Compound & Case & Method & Remark & Result \\
\hline
low-density non-crystalline InGaZnO$_4$ (mass density 5.24 g/cm³) & O atom (bonded to 2 In and 2 Zn; 3.43 Å from the defect) at interstitial H (charge +1; as a hydroxyl; nearest metals Zn at 2.5 Å, Zn at 2.6 Å, Zn at 2.6 Å, In at 2.7 Å and In at 3.2 Å) & HSE06 on r2SCAN geometries & such values missed their lab check; a learned potential made the glass; includes a lasting rearrangement of the glass & C_Q (e²qQ/h) of ¹⁷O 1.38 MHz \\
amorphous In-Ga-Zn oxide (In:Ga:Zn = 10:1:1) & O atom (bonded to 2 In and 2 Zn; 2.55 Å from the defect) at interstitial H (charge -1; as a hydroxyl; nearest metals In at 2.5 Å, In at 2.6 Å, In at 2.8 Å, In at 2.8 Å and Zn at 3.4 Å) & LAK on r2SCAN geometries & such values missed their lab check; a learned potential made the glass; it may ionize in a larger cell; metals trap two of the electrons, and in HSE06 such forms are almost never as stable as charge +1 & C_Q (e²qQ/h) of ¹⁷O 1.64 MHz \\
amorphous In-Ga-Zn oxide (In:Ga:Zn = 3:1:2) & O atom (bonded to 2 In, 1 Ga and 1 Zn; 2.52 Å from the defect) at an O vacancy holding two H (charge +2; as one H on metal and a hydroxyl; the missing O was bonded to 2 In, 1 Ga and 1 Zn; nearest metals In at 2.0 Å, In at 2.2 Å, Ga at 2.2 Å, Zn at 2.9 Å and Ga at 3.4 Å) & DFT (r2SCAN) & such values missed their lab check; a learned potential made the glass & C_Q (e²qQ/h) of ¹⁷O -2.06 MHz; electric field gradient asymmetry parameter 0.21 \\
amorphous In-Ga-Zn oxide (In:Ga:Zn = 2:2:1) & O atom (bonded to 2 In and 1 Ga at 1.81 to 2.24 Å), defect-free, quenched sample 5 & DFT (r2SCAN) & such values missed their lab check; a learned potential made the glass & C_Q (e²qQ/h) of ¹⁷O 4.81 MHz; electric field gradient asymmetry parameter 0.53 \\